Within HSE06, neutral Ta_Al (next to 6 Al and 6 Ta) in titanium tantalum aluminum carbide TiTaAlC in P-6m2, hexagonal (32-atom cell, chemical potentials of the pure elements) (remark: doubtful: it includes the strain energy of another functional's geometry) is found to have an energy of formation of 1.48 eV.
Within PBEsol, neutral V_Se (site 3 of 5) in ordered CdSe0.625Te0.375 in P3m1, trigonal (48-atom cell, chemical potentials of the pure elements) is found to have an energy of formation of 2.72 eV.
Within PBEsol, neutral H_i in tin oxide SnO2 in Pnma, orthorhombic (48-atom cell, O-rich growth conditions) is found to have an energy of formation of -0.67 eV.
Neutral O_i in barium platinum nitride BaPtN in P42/mmc, tetragonal (24-atom cell, chemical potentials of the pure elements) was studied in PBEsol (remark: doubtful), where its energy of formation equals -1.59 eV.
Within r²SCAN+SOC, neutral V_Ta (site 1 of 2) in zirconium tantalum carbide ZrTa2C3 in C2/c, monoclinic (36-atom cell, chemical potentials of the pure elements) (remark: doubtful: it includes the strain energy of another functional's geometry) is found to have an energy of formation of 5.07 eV.
Neutral As_In in lanthanum indium arsenide La5In2As in I4/mcm, tetragonal (32-atom cell, chemical potentials of the pure elements) was studied in MACE-MPA-0 (machine-learned potential), where its energy of formation equals -1.54 eV.
Within rev-vdW-DF2, neutral V_W (site 2 of 2) in ordered Ta0.5Nb0.5WS4 in P3m1, trigonal (36-atom cell, chemical potentials of the pure elements) (remark: doubtful: it includes the strain energy of another functional's geometry) is found to have an energy of formation of 5.59 eV.
Neutral V_Zn (site 4 of 4) in Cd2Zn4S5Se in Cm, monoclinic (36-atom cell, chemical potentials of the pure elements) was studied in HSE06 (remark: doubtful: it includes the strain energy of another functional's geometry), where its energy of formation equals 4.68 eV.
Within r2SCAN, a neutral Ti vacancy (next to 6 Co and 2 Ti) in Ti4Co3 in R-3 (28-atom cell, Ti-rich) (remark: doubtful) is found to have an energy of formation of 1.32 eV.
Within SevenNet-0 (machine-learned potential), neutral Zn_i in Ba2Zn3In2 intermetallic in C2/m, monoclinic (28-atom cell, chemical potentials of the pure elements) (remark: doubtful) is found to have an energy of formation of 0.08 eV.
Neutral Si_i in NaY3SiS7 in P63, hexagonal (24-atom cell, chemical potentials of the pure elements) was studied in LDA (remark: doubtful: it includes the strain energy of another functional's geometry), where its energy of formation equals 2.80 eV.
Neutral V_Ni (next to 6 Fe, 4 Ni and 2 Si) in iron nickel silicide Fe5Ni6Si in C2/m, monoclinic (24-atom cell, chemical potentials of the pure elements) was studied in PET-OMat-S (machine-learned potential), where its energy of formation equals 1.72 eV.
Within r2SCAN, neutral V_W (site 2 of 2) in niobium tungsten tin sulfide NbW2SnS8 in P3m1, trigonal (36-atom cell, chemical potentials of the pure elements) (remark: doubtful: it includes the strain energy of another functional's geometry) is found to have an energy of formation of 5.09 eV.
Within PBEsol, neutral V_As (site 2 of 3) in ordered In0.125Ga0.875As0.375Sb0.625 in Pm, monoclinic (32-atom cell, chemical potentials of the pure elements) is found to have an energy of formation of 2.09 eV.
Within HSE06, neutral Te_Pd (site 3 of 5) in chromium palladium telluride CrPd14Te in P4/mmm, tetragonal (32-atom cell, chemical potentials of the pure elements) (remark: doubtful: it includes the strain energy of another functional's geometry) is found to have an energy of formation of -1.99 eV.
Neutral V_Nb (site 6 of 6) in ordered Ta0.25Nb0.75As0.125P0.875 in Pm, monoclinic (32-atom cell, chemical potentials of the pure elements) was studied in BEEF-vdW, where its energy of formation equals 4.32 eV.
Neutral V_Te (site 3 of 3) in ordered CdS0.625Te0.375 in Cm, monoclinic (32-atom cell, chemical potentials of the pure elements) was studied in OFR2 (remark: doubtful: it includes the strain energy of another functional's geometry), where its energy of formation equals 2.33 eV.
Within revTPSS, a neutral As vacancy (6-fold site) in K7TaAs4 in Pmn21 (24-atom cell, from the pure elements) (remark: doubtful: it includes the strain energy of another functional's geometry) is found to have an energy of formation of 3.33 eV.
Neutral V_Rh in LaRhGa6 intermetallic in P4/mmm, tetragonal (32-atom cell, chemical potentials of the pure elements) was studied in PET-MAD-S 1.6 (machine-learned potential), where its energy of formation equals 2.38 eV.
Within r2SCAN, neutral B_i in Zr3RuZn2 intermetallic in P-3m1, trigonal (36-atom cell, chemical potentials of the pure elements) (remark: doubtful) is found to have an energy of formation of -0.01 eV.
Within MACE-MPA-0 (machine-learned potential), neutral v_V in hafnium titanium vanadium nitride Hf3TiVN5 in R3m, rhombohedral (40-atom cell, chemical potentials of the pure elements) is found to have an energy of formation of 1.62 eV.
Within r2SCAN, a neutral In-on-Ga antisite (site 2 of 4) in InGaP2 in R3m (48-atom cell, from the pure elements) is found to have an energy of formation of 0.16 eV.
Within r²SCAN+SOC, neutral Se_i in ordered TaWS1.5Se2.5 in Pm, monoclinic (24-atom cell, chemical potentials of the pure elements) (remark: doubtful: it includes the strain energy of another functional's geometry) is found to have an energy of formation of 2.42 eV.
Within r2SCAN, neutral V_Sr in SrTiPd6 intermetallic in P4/mmm, tetragonal (32-atom cell, chemical potentials of the pure elements) is found to have an energy of formation of 3.08 eV.